Simulation summary

tetragonal S7 Y8 (I4/mmm, No. 139), Va_Y⁰ center (site 1 of 3), 30-atom cell by r2SCAN meta-GGA => average outward breathing displacement of the defect's nearest neighbours -0.010 Å, greatest distance moved by any host atom 0.029 Å
trigonal Al1 Ir1 Th1 (P31m, No. 157), Ru_Ir center (next to 3 Al and 6 Th), 1 in 9 by r2SCAN meta-GGA => cell parameter a 7.170 Å, length of lattice vector c 4.163 Å, average distance from the dopant site to its 9 nearest neighbors 2.935 Å, volume change per atom -0.285 %
(001)-oriented monoclinic Ni1 Pt1 Zn3 surface (C2/c, No. 15), 6.4 Å film by vdW-DF-cx => calculated E_gap 0.0 eV
hexagonal Al1 Hf2 (P6₃/mmc, No. 194) by r2SCAN meta-GGA => ΔEf -0.3 eV/atom
(110)-oriented tetragonal O1 S1 Zn2 surface (I-42d, No. 122), 5.2 Å film by HSE12 => electron affinity χ 3.4 eV
triclinic Au1 N2 Se1 (P-1, No. 2) by HSE06+D3(BJ) => hole effective mass mh* harmonically averaged over directions 1.748 mₑ
orthorhombic Cu2 La2 O5 (Pbam, No. 55), As_Cu center, 1 in 8 by HSE06 hybrid DFT => electronic DOS in a window of about ±0.4 eV centered on the Fermi energy 0.060 states/eV per atom
hexagonal molybdenum(IV) telluride (P-6m2, No. 187), 2D sheet, 4 layers by revTPSS (remark: doubtful) => average electron effective mass 0.53 mₑ